With HSE06 ΔSCF on r²SCAN+rVV10 geometries, we obtain for a surface Hf atom (bonded to 6 O, and to N of the adsorbate; 1.4 Å below the adsorbate-free surface's top heavy atom) beside intact adsorbed HfCp(NMe2)3 on amorphous HfO2 with a surface OH density of 6.7 nm⁻² (adsorbed at an areal density of 0.84/nm²) (remark: its lab check passed, but had no case like this; one small patch, and a learned potential made the glass; at best metastable, as a reacted form is lower; a bond of the surface opens; less sure for a transition metal in a compound) a core-level Hf 4f7/2 binding-energy shift (relative to the substrate's own line) of 0.57 eV.